DFT results

According to r2SCAN+rVV10 on rescaled rev-vdW-DF2 geometries, interstitial N in the subsurface of Al-terminated RuAl(100) (energetically most favourable site up to 2.15 Å into the slab, at 1.4 N atoms per square nanometre) (remark: the same calculation in rev-vdW-DF2 missed its lab check on pure metals) has an energy of absorption per N atom from NH3 gas with release of 3/2 H2 gas (negative if exothermic) of 2.21 eV and a relative energy (on-surface nitrogen taken as zero) of 1.91 eV. At the rev-vdW-DF2 level, an interstitial O atom in the subsurface layers of the Al/Ni-terminated NiAl(110) slab (1.4 O/nm², most stable site at a depth of 2.15–4.3 Å) (remark: this method missed its lab check on pure metals) shows an energy of absorption of oxygen with respect to gaseous H2O minus H2 (negative when exothermic) of 1.16 eV and a relative energy (on-surface oxygen taken as zero) of 2.00 eV. At the r2SCAN+rVV10 on rescaled rev-vdW-DF2 geometries level, F absorbed interstitially just under the (111) surface of Pt (energetically most favourable site up to 2.15 Å into the slab, at 2.1 F atoms per square nanometre) (remark: the same calculation in rev-vdW-DF2 missed its lab check on pure metals; metastable, as a structure with a displaced host atom lies lower) shows an E_abs of F (gas ref. HF − 0.5 H2, exothermic negative) of 4.61 eV and a relative energy (on-surface fluorine taken as zero) of 3.97 eV. According to BEEF-vdW on rescaled rev-vdW-DF2 geometries, an interstitial C atom in the subsurface layers of the Al/Sc-terminated Al3Sc(111) slab (energetically most favourable site up to 2.15 Å into the slab, at 1.1 C atoms per square nanometre) (remark: the same calculation in rev-vdW-DF2 missed its lab check on pure metals) has a ΔE_abs of C vs. gas-phase CH4 − 2 H2 (negative = exothermic) of 1.59 eV and a relative energy (on-surface carbon taken as zero) of -0.35 eV. According to RPBE on rescaled rev-vdW-DF2 geometries, atomic hydrogen occupying a subsurface interstice of the stepped Ru(10-15) facet (energetically most favourable site up to 2.15 Å into the slab, at 1.0 H atoms per square nanometre) (remark: the same calculation in rev-vdW-DF2 missed its lab check on pure metals) has an E_abs(H) vs. ½ H2(g) (exothermic if < 0) of 0.45 eV and a relative energy (on-surface hydrogen taken as zero) of 0.98 eV. According to RPBE on rescaled rev-vdW-DF2 geometries, subsurface interstitial B under the Ru/Si-terminated CsCl-type RuSi(110) surface (energetically most favourable site up to 2.15 Å into the slab, at 1.4 B atoms per square nanometre) (remark: the same calculation in rev-vdW-DF2 missed its lab check on pure metals; a host atom moved far off its site) has an energy of absorption per B atom from BH3 gas with release of 3/2 H2 gas (negative if exothermic) of 0.33 eV and a relative energy (on-surface boron taken as zero) of 0.19 eV. At the BEEF-vdW on rescaled rev-vdW-DF2 geometries level, atomic hydrogen occupying a subsurface interstice of the stepped Mo(321) facet (energetically most favourable site up to 2.15 Å into the slab, at 1.8 H atoms per square nanometre) (remark: the same calculation in rev-vdW-DF2 missed its lab check on pure metals) shows an E_abs(H) vs. ½ H2(g) (exothermic if < 0) of 0.74 eV and a relative energy (on-surface hydrogen taken as zero) of 1.38 eV. At the RPBE on rescaled rev-vdW-DF2 geometries level, an interstitial Cl atom beneath the tetragonal MoSi2(112) surface with Si termination (1.2 Cl/nm², most stable site at a depth of 2.15–4.3 Å) (remark: the same calculation in rev-vdW-DF2 missed its lab check on pure metals; metastable, as a structure with a displaced host atom lies over 1 eV lower) shows an E_abs of Cl (gas ref. HCl − 0.5 H2, exothermic negative) of 8.16 eV and a relative energy (on-surface chlorine taken as zero) of 9.41 eV. According to r2SCAN+rVV10 on rescaled rev-vdW-DF2 geometries, N absorbed interstitially just under the (111) surface of Al (2.0 N/nm², most stable site at a depth of 2.15–4.3 Å) (remark: the same calculation in rev-vdW-DF2 missed its lab check on pure metals) has an energy of absorption per N atom from NH3 gas with release of 3/2 H2 gas (negative if exothermic) of 0.03 eV and a relative energy (on-surface nitrogen taken as zero) of 0.29 eV. According to rev-vdW-DF2, subsurface interstitial P under the Si-terminated C54-TiSi2(111) surface (axes a < b < c, 1.5 P atoms/nm², most stable site up to 2.15 Å deep) (remark: this method missed its lab check on pure metals; the clean surface is partly reconstructed; a host atom moved far off its site; metastable, as a structure with a displaced host atom lies over 1 eV lower) has an energy of absorption per P atom from PH3 gas with release of 3/2 H2 gas (negative if exothermic) of 1.21 eV and a relative energy (on-surface phosphorus taken as zero) of 2.11 eV. According to r2SCAN+rVV10 on rescaled rev-vdW-DF2 geometries, subsurface interstitial N under the Ta(110) surface (1.6 N atoms/nm², most stable site up to 2.15 Å deep) (remark: the same calculation in rev-vdW-DF2 missed its lab check on pure metals) has an energy of absorption per N atom from NH3 gas with release of 3/2 H2 gas (negative if exothermic) of -1.69 eV and a relative energy (on-surface nitrogen taken as zero) of 0.64 eV. At the RPBE on rescaled rev-vdW-DF2 geometries level, O absorbed interstitially just under the (110) surface of Cu (1.8 O/nm², most stable site at a depth of 2.15–4.3 Å) (remark: the same calculation in rev-vdW-DF2 missed its lab check on pure metals) shows an energy of absorption of oxygen with respect to gaseous H2O minus H2 (negative when exothermic) of 2.78 eV and a relative energy (on-surface oxygen taken as zero) of 1.78 eV. According to BEEF-vdW on rescaled rev-vdW-DF2 geometries, an interstitial F atom in the subsurface layers of the Al/Co-terminated CoAl(110) slab (1.5 F/nm², most stable site at a depth of 2.15–4.3 Å) (remark: the same calculation in rev-vdW-DF2 missed its lab check on pure metals) has an E_abs of F (gas ref. HF − 0.5 H2, exothermic negative) of 3.55 eV and a relative energy (on-surface fluorine taken as zero) of 4.46 eV. According to RPBE on rescaled rev-vdW-DF2 geometries, an interstitial P atom in the subsurface layers of the Ni/Si-terminated NiSi(111) slab (axes b < a < c, 1.3 P atoms/nm², most stable site up to 2.15 Å deep) (remark: the same calculation in rev-vdW-DF2 missed its lab check on pure metals; metastable, as a structure with a displaced host atom lies over 1 eV lower) has an energy of absorption per P atom from PH3 gas with release of 3/2 H2 gas (negative if exothermic) of 2.37 eV and a relative energy (on-surface phosphorus taken as zero) of 3.26 eV. At the RPBE on rescaled rev-vdW-DF2 geometries level, subsurface interstitial C under the Si-terminated IrSi(011) surface (axes b < a < c, 1.3 C atoms/nm², most stable site 2.15 to 4.3 Å deep) (remark: the same calculation in rev-vdW-DF2 missed its lab check on pure metals; a whole plane shifted sideways, so it may depend on the slab's size) shows a ΔE_abs of C vs. gas-phase CH4 − 2 H2 (negative = exothermic) of 3.69 eV and a relative energy (on-surface carbon taken as zero) of 0.65 eV. According to BEEF-vdW on rescaled rev-vdW-DF2 geometries, subsurface interstitial H under the Co/Si-terminated CoSi2(110) surface (1.2 H atoms/nm², most stable site up to 2.15 Å deep) (remark: the same calculation in rev-vdW-DF2 missed its lab check on pure metals) has an E_abs(H) vs. ½ H2(g) (exothermic if < 0) of 0.94 eV and a relative energy (on-surface hydrogen taken as zero) of 1.05 eV.